DFT results

crystal; theory; distance to the nearest Os atom (at the easiest hop's saddle) [Å]; height above the clean surface's outermost atom (at the easiest hop's saddle) [Å]; Bader charge (at the easiest hop's saddle) [e]; magnitude of its Hirshfeld spin moment (at the easiest hop's saddle) [μB]
Nb adatom on Os(0001); r2SCAN+rVV10; 2.39; 1.91; 0.96; 0.00